First-principles data

the study of a defect (r2SCAN, against HSE06's band edges) gives a vanadium dopant on an aluminum site in B3 AlP a defect formation energy for a midgap Fermi level, minimized over the allowed atomic chemical potentials of 1.54 eV.
the study of a defect (r2SCAN, against HSE06's band edges, with one trapped carrier's self-interaction removed) predicts that Na vacancy in Na4AlHfSi2O8(PO4) (space group Cc) has a defect formation energy for a midgap Fermi level, minimized over the allowed atomic chemical potentials of -0.14 eV.
the study of a defect (r2SCAN, against HSE06's band edges, with one trapped carrier's self-interaction removed) gives an antimony dopant on a tellurium site in CuZn2AlTe4 (space group I-42m) a defect formation energy for a midgap Fermi level, minimized over the allowed atomic chemical potentials of 0.55 eV.
the study of a defect (r2SCAN+rVV10, against HSE06's band edges) predicts that a carbon dopant on an arsenic site in Hg2As3Br (space group C2/c) has a defect formation energy for a midgap Fermi level, minimized over the allowed atomic chemical potentials of 2.80 eV.
the study of a defect (r2SCAN, against HSE06's band edges) gives a fluorine interstitial defect in α-quartz SiO2 (space group P3_221) a defect formation energy for a midgap Fermi level, minimized over the allowed atomic chemical potentials of 1.56 eV and a formation energy of the interstitial with the Fermi level at midgap, referenced to the pure element of -0.98 eV.
the study of a defect (r2SCAN+rVV10, against HSE06's band edges) gives a copper dopant on a cadmium site in ordered CdSe0.2S0.8 (space group R3m) a defect formation energy for a midgap Fermi level, minimized over the allowed atomic chemical potentials of 0.45 eV.
the study of a defect (r2SCAN+rVV10, against HSE06's band edges) gives a nitrogen interstitial defect in ordered Sb2Se1.5S1.5 (space group Pmc2_1) a defect formation energy for a midgap Fermi level, minimized over the allowed atomic chemical potentials of 2.63 eV and a formation energy of the interstitial with the Fermi level at midgap, referenced to the pure element of 1.60 eV.
the study of a defect (r2SCAN+rVV10, against HSE06's band edges) predicts that a hydrogen interstitial defect in WSe2 (space group P6_3/mmc) has a defect formation energy for a midgap Fermi level, minimized over the allowed atomic chemical potentials of 1.69 eV.
the study of a defect (r2SCAN, against HSE06's band edges) predicts that a bismuth dopant on a hafnium site in Na3LiHf2S6 (space group C2/m) has a defect formation energy for a midgap Fermi level, minimized over the allowed atomic chemical potentials of 0.12 eV.
the study of a defect (r2SCAN, against HSE06's band edges) gives a boron dopant on a carbon site in 6H-SiC (space group P6_3mc) a defect formation energy for a midgap Fermi level, minimized over the allowed atomic chemical potentials of 1.53 eV.
the study of a defect (r2SCAN+rVV10, against HSE06's band edges) predicts that a palladium dopant on a copper site in Cu2InAlTe4 (space group I-4) has a defect formation energy for a midgap Fermi level, minimized over the allowed atomic chemical potentials of 1.08 eV.
the study of a defect (r2SCAN, against HSE06's band edges) gives Cu on In's site in calcite-type InBO3 (space group R-3c) a defect formation energy for a midgap Fermi level, minimized over the allowed atomic chemical potentials of 1.32 eV.
the study of a defect (r2SCAN, against HSE06's band edges) gives a tin dopant on a lutetium site in M-fergusonite LuNbO4 a defect formation energy for a midgap Fermi level, minimized over the allowed atomic chemical potentials of 0.25 eV.
the study of a defect (r2SCAN, against HSE06's band edges) gives a chlorine interstitial defect in MgBeSn2P4 (space group I-4) a defect formation energy for a midgap Fermi level, minimized over the allowed atomic chemical potentials of 3.77 eV and a formation energy of the interstitial with the Fermi level at midgap, referenced to the pure element of 1.18 eV.
the study of a defect (r2SCAN, against HSE06's band edges) predicts that interstitial Zn in WO3 (space group P21/c) has a defect formation energy for a midgap Fermi level, minimized over the allowed atomic chemical potentials of -1.67 eV and a formation energy of the interstitial with the Fermi level at midgap, referenced to the pure element of -2.97 eV.
the study of a defect (r2SCAN+rVV10, against HSE06's band edges) predicts that interstitial Mg in InAsS3 (space group Cmc21) has a defect formation energy for a midgap Fermi level, minimized over the allowed atomic chemical potentials of 1.22 eV and a formation energy of the interstitial with the Fermi level at midgap, referenced to the pure element of -2.10 eV.